Computed values

r2SCAN meta-GGA predicts that vanadium dioxyfluoride (VO₂F) (Cc) (remark: signs depend on the cell's orientation) has a piezoelectric matrix element e11 (stress-charge form) of 1.55 C/m², a piezoelectric matrix element e12 (stress-charge form) of -1.88 C/m², a piezoelectric matrix element e13 (stress-charge form) of -1.70 C/m², a piezoelectric matrix element e15 (stress-charge form) of 1.56 C/m², a piezoelectric matrix element e24 (stress-charge form) of 0.79 C/m² and a piezoelectric matrix element e26 (stress-charge form) of -0.10 C/m².